[PET-OMat-S (machine-learned potential)] GeSi4 (Imma, #74), point defect Si_Ge^{0}, germanium-rich, 30 atoms/cell: defect formation energy = -0.08 eV
[PBE] Hf2Nb3WN6 (P3m1, #156), point defect v_W^{0}, 48-atom supercell, elemental reference states: defect formation energy = -0.92 eV
[PET-OMAD-S (machine-learned potential)] In4P2AsSb (Pmm2), neutral As-on-In antisite (next to 2 P and 2 Sb), 32-atom cell, from the pure elements: defect formation energy = 1.19 eV
[MACE-MPA-0 (machine-learned potential)] WMoS3Se (P3m1, #156), point defect v_Se^{0}, 24-atom supercell, elemental reference states (remark: doubtful: it includes the strain energy of another functional's geometry): defect formation energy = 1.97 eV
[r2SCAN+rVV10] Al4TeSeS2 (P3m1, #156), point defect S_Te^{0}, 72-atom supercell, elemental reference states (remark: doubtful: it includes the strain energy of another functional's geometry): defect formation energy = -1.89 eV
[PBEsol] WMoN2 (P6_3/mmc, #194), point defect v_Mo^{0}, 32-atom supercell, elemental reference states: defect formation energy = -0.17 eV
[LAK] KCu4S3 (P4/mmm, #123), point defect v_Cu^{0}, 32-atom supercell, elemental reference states (remark: doubtful: it includes the strain energy of another functional's geometry): defect formation energy = 0.18 eV
[SevenNet-l3i5 (machine-learned potential)] RuIrO4 (P-42_1m, #113), point defect Ru_Ir^{0}, 24-atom supercell, elemental reference states: defect formation energy = -0.55 eV
[BLYP] Ga2AlAs3 (Imm2), neutral Al-on-Ga antisite, 30-atom cell, from the pure elements (remark: doubtful: it includes the strain energy of another functional's geometry): defect formation energy = -0.67 eV
[PBEsol] Al6PAs4Sb (P3m1, #156), point defect P_Sb^{0}, 48-atom supercell, elemental reference states (remark: doubtful: it includes the strain energy of another functional's geometry): defect formation energy = -1.04 eV
[PBE] HfZr3O8 (Pmm2, #25), point defect v_O^{0} (site 5 of 6), 24-atom supercell, elemental reference states: defect formation energy = 6.02 eV
[WC] MgZnSn2O6 (R3, #146), point defect v_Sn^{0} (site 2 of 2), 40-atom supercell, elemental reference states (remark: doubtful: it includes the strain energy of another functional's geometry): defect formation energy = 9.94 eV